ZnSbAs [I212121]
functional: hybrid DFT (HSE06)
enthalpy of formation: -0.09 eV per atom

Zn<sub>2</sub>SbI [Pna2<sub>1</sub>, no. 33]
functional: DFT (r2SCAN)
enthalpy of formation: -0.28 eV per atom

SrPdH<sub>2</sub>F [P4/mmm, no. 123]
functional: DFT (r2SCAN)
enthalpy of formation: -1.34 eV per atom

LaPdCd2 [Cmcm]
functional: DFT (r2SCAN)
enthalpy of formation: -0.64 eV per atom

IrO<sub>2</sub> (iridium(IV) oxide) [P-3m1, no. 164], non-spin-polarized
functional: DFT (r2SCAN)
enthalpy of formation: -0.65 eV per atom
measured: IrO2 (P42/mnm): formation enthalpy -242.7 kJ/mol (298.15 K)

ScCoNiSi<sub>2</sub> [I-4m2, no. 119]
functional: DFT (PBEsol)
enthalpy of formation: -0.84 eV per atom

LiLaGe<sub>2</sub> [Pnma, no. 62]
functional: r2SCAN+rVV10
enthalpy of formation: -0.79 eV per atom

VO2(ClO2) [P1]
functional: r2SCAN+rVV10
enthalpy of formation: -1.34 eV per atom

Li2O2 [Pnma]
functional: DFT (r2SCAN)
enthalpy of formation: -1.51 eV per atom
measured: Li2O2 (P63/mmc): formation enthalpy -634.3 kJ/mol (298.15 K)

K<sub>3</sub>WO<sub>3</sub>(PO<sub>4</sub>) [P3m1, no. 156]
functional: DFT (r2SCAN)
enthalpy of formation: -2.35 eV per atom

Sr<sub>2</sub>ScAsO<sub>6</sub> [Fm-3m, no. 225]
functional: DFT (r2SCAN)
enthalpy of formation: -2.89 eV per atom

kesterite Cu<sub>2</sub>ZnSiTe<sub>4</sub>
functional: DFT (r2SCAN)
enthalpy of formation: -0.23 eV per atom

TlNbWO<sub>6</sub> [Imma, no. 74]
functional: DFT (r2SCAN)
enthalpy of formation: -2.35 eV per atom

HfTaNb4 [Pm]
functional: DFT (r2SCAN)
enthalpy of formation: 0.04 eV per atom

NbMoTe4 [Pm]
functional: rev-vdW-DF2
enthalpy of formation: -0.34 eV per atom

BePd<sub>2</sub>S<sub>3</sub> [I-4m2, no. 119]
functional: DFT (r2SCAN)
enthalpy of formation: -0.70 eV per atom